Calculated properties

We ran WC on C15 KBi2 (remark: doubtful: the k-mesh, or the interpolation on it, may be too coarse) and found that its density of states within about 0.2 eV of the Fermi level is 0.630 states/eV per atom.

We ran PBEsol on Ti3Hf2CrN6 (space group P-6, #174) and found that its formation energy is -1.39 eV per atom.